{"compound": "InAlO3", "space_group": "R3c", "method": "GGA-PBE", "remark": "without LO-TO splitting", "ω_max(Γ) [cm^-1]": 656}
{"compound": "Fe₄TiLaSi₄", "space_group": "#12", "method": "SevenNet-0 (machine-learned potential)", "mean atomic volume [Å³/atom]": 14}